{"compound": "Tl4Sn3Se5", "space_group": "P1", "method": "HSE06 hybrid DFT", "computed minimum direct band gap [eV]": 1.37}
{"compound": "Hg₂Mo₂O₇", "space_group": "P1̄", "method": "r2SCAN meta-GGA", "magnetic moment [Bohr magnetons per atom]": 0.00}
{"compound": "In₂SiF₆", "space_group": "Fm3̄m", "method": "HSE06 hybrid DFT", "cell volume per atom [Å³/atom]": 17.8}
{"compound": "Sr3Nb6Si4O26", "space_group": "P31m", "method": "r2SCAN meta-GGA", "formation energy [eV atom⁻¹]": -3.08}
{"compound": "RbBO₂", "space_group": "R3̄m", "method": "r2SCAN meta-GGA", "optical permittivity ε_opt": 1.96, "minimum optical phonon frequency at q = 0 [cm^-1]": 122, "highest optical phonon frequency for q → 0 including the nonanalytic term [cm^-1]": 2067}
{"compound": "SrAg₂I₄", "space_group": "I422", "method": "r2SCAN+rVV10", "cell volume per atom [Å³/atom]": 34.6}
{"compound": "PbPtCl6", "space_group": "R-3m", "method": "r2SCAN+rVV10", "calculated density [g cm⁻³]": 4.81, "energy relative to competing phases [meV/atom]": 70, "cohesive energy of the solid [eV atom⁻¹]": 3.07}
{"compound": "ThGeSe", "space_group": "Imm2", "method": "r2SCAN+rVV10", "calculated density [g cm⁻³]": 8.84, "cohesive energy of the solid [eV atom⁻¹]": 5.84, "Fermi-level density of states [per eV per atom]": 0.158, "experimental value": "ThGeSe (phase not stated): density 8.75 g/cm³ (tetragonal, experimental density)"}